First-principles data

Within r²SCAN ΔSCF on r²SCAN+rVV10 geometries, a C atom (in C9H15Pt; bonded to H, 2 C and Pt; one of 4 alike) of the adsorbed product of the step Pt(MeCp)Me3 → C9H15Pt* + H* (Pt(MeCp)Me3 dissociates at a C-H bond of the ring's methyl) on (2×2)-O/Ru(0001) (0.25 ML, hcp hollow) (0.99 nm⁻² coverage) (remark: not checked against measurements; the product may have lower forms) is found to have a core-level C 1s binding-energy shift (relative to C bonded to H, 2 C and Pt in gaseous Pt(MeCp)Me3, C-C 1.43 Å, C-Pt 2.33 Å, after adding the adsorbate-free surface's work function) of -0.22 eV, an initial-state part of the C 1s shift (relative to C bonded to H, 2 C and Pt in gaseous Pt(MeCp)Me3, C-C 1.43 Å, C-Pt 2.33 Å, after adding the adsorbate-free surface's work function) of 1.50 eV and a final-state (screening) part of the C 1s shift (relative to C bonded to H, 2 C and Pt in gaseous Pt(MeCp)Me3, C-C 1.43 Å, C-Pt 2.33 Å, after adding the adsorbate-free surface's work function) of -1.72 eV.
Within hybrid DFT (HSE06), P on In's site near the interface of Al2O3 on In-terminated InP(001) (0.9 Å into the InP from interface 1, the upper cation-terminated (001) face of InP against Al2O3, at a site bonded to 2 O + 2 P) (remark: one site in one model; one charge is only metastable; includes a wider rearrangement of the stack; not converged with the cell's size; this method missed its lab check) is found to have a vertical level above valence band of InP (charge -1 to 0) of 1.36 eV, a relaxation energy after the vertical transition (charge -1 to 0) of 0.37 eV and a mass-weighted displacement ΔQ between the charge states (0/-1) of 3.6 amu^½ Å.
Within r²SCAN+rVV10//rev-vdW-DF2, the reaction MoO2(acac)2* → MoO2(acac)* + acac* on Mo(110) precovered with 24.0 B per nm² (1.75 nm² cell, acac: acetylacetonate) (remark: the same calculation in rev-vdW-DF2 missed its lab check on clean surfaces' barriers; a ligand has nearly left the adsorbed molecule; the search may have missed a lower arrangement of the layer; the saddle is mainly another motion than the bond's breaking) is found to have an activation barrier from the adsorbed reactant of 1.21 eV.
Within TASK, O interstitial near the amorphous ZrO2/amorphous Al2O3 interface (host: amorphous Al2O3, depth from interface 1: 1.5 Å, coordination at charge +2: 1 Al + 3 Zr, at charge -2: 3 Al + 1 Zr) (remark: one site in one model; the defect moves or rebonds away from this site; not converged with the cell's size; its depth differs with its charge; the same calculation in HSE06 missed its lab check) is found to have an effective correlation energy U (charge 0) of 1.64 eV.
a single Co adatom at an A step (with a square microfacet) of Pd(111) was studied in transition-state theory on r²SCAN+rVV10 with PBEsol's prefactor (remark: this method missed its lab check on barriers; the adatom is metastable, as it's lower once it enters or rearranges the surface; the slab's magnetism may be an artefact; only a scale, as the barrier is under 3 kT), where its rate per path of hopping on the terrace (250 °C) equals 2.2e+11 s⁻¹ and its rate per path of hopping on the terrace (400 °C) equals 4e+11 s⁻¹.
Within r²SCAN on r²SCAN+rVV10 geometries, reacted SiCl2 (split into ClSi (on N and Ta) and Cl (on Ta)) on clean, distorted cubic TaN(100) surface (0.65 nm⁻² coverage) (remark: the thin slab distorts; the surface is metastable, as it has a lower form; includes a rearrangement of the slab; other products may be lower) is found to have a work function with the adsorbate of 3.98 eV.
the protolytic elimination of CH4 from Al(CH3)(OH)Cl + H2O to form Al(OH)2Cl in the gas phase was studied in ωB97M-V//ωB97X-D3(BJ), where its Eckart tunneling factor at the highest transition state (100 °C) equals 1, its Eckart tunneling factor at the highest transition state (200 °C) equals 1, its Eckart tunneling factor at the highest transition state (300 °C) equals 1 and its Eckart tunneling factor at the highest transition state (400 °C) equals 1.
Within rev-vdW-DF2 with HSE06 band edges, N substituting for S (NS) in triclinic Ge4SeS3 [P-1, triclinic] (ordered alloy, Wyckoff site 2i with 3 Ge neighbors at an average distance of 2.44 Å, chemical potentials of the pure elements) (remark: not checked against measurements) is found to have a formation energy with Fermi level in mid gap of 1.55 eV and a most stable charge with Fermi level in mid gap of -1 e.
the oxidation of SiH3–SnH3 (SiGeSn model cluster) at the Si–Sn bond by CH3COOOH(aq) (1 M etchant, +3 explicit H2O, multi-step oxidation) was studied in r²SCAN-D4/SMD//B3LYP-D4 (remark: this method missed its lab check), where its Gibbs energy barrier at 25 °C (largest rise from the reactants or any minimum reached first) equals 82.0 kJ/mol and its log10 of the Eyring rate per bond in s⁻¹ (25 °C, 1 mol/L of etchant) equals -1.6.
Within r²SCAN with half a core hole, an O atom (neighbours In at 2.03 Å (which has 5 O), In at 2.13 Å (5 O), In at 2.20 Å (6 O); 2.76 Å from the defect) at an O vacancy (charge +2; the missing O was bonded to 1 In and 1 Ga; nearest metals In at 2.3 Å, Zn at 2.9 Å, Ga at 3.1 Å, In at 3.2 Å and In at 3.3 Å) in InGaZnO4 quenched into the amorphous state at 3 K ps⁻¹ (convolved with a 1 eV broadening function, energies calibrated on the observed peak of ZnO) (remark: not checked against measurements; a learned potential made the glass; includes a lasting rearrangement of the glass) is found to have a peak cross-section of the O K-edge absorption (1st of 4 peaks) of 0.94 Mb, a peak cross-section of the O K-edge absorption (2nd of 4 peaks) of 0.74 Mb, a peak cross-section of the O K-edge absorption (3rd of 4 peaks) of 0.92 Mb and a peak cross-section of the O K-edge absorption (4th of 4 peaks) of 0.44 Mb.
Hf diffusing by the vacancy mechanism in cubic AlRu [Pm-3m, cubic] (substituting for Al, as a complex with a vacant Al site) was studied in optB86b-vdW on r²SCAN geometries (remark: not checked against measurements; a structure wasn't relaxed in its final electronic state; the vacancy wasn't relaxed in its final electronic state; in the lowest pair an atom of Ru has filled the Al vacancy and left its own site empty), where its solute-vacancy binding energy (positive if they attract) equals 0.05 eV.
Within LAK on r²SCAN geometries, an O atom (bonded to 1 Ga and 3 Zn; 3.09 Å from the defect) at an O vacancy (charge 0; the missing O was bonded to 2 Ga and 1 Zn; nearest metals Zn at 1.5 Å, Ga at 1.9 Å, Ga at 2.4 Å, Ga at 2.9 Å and Zn at 3.2 Å) in amorphous Ga-Zn-O with Ga:Zn = 1:2 (remark: such values missed their lab check; a learned potential made the glass; includes a lasting rearrangement of the glass) is found to have a quadrupole coupling C_Q of ¹⁷O of -2.27 MHz.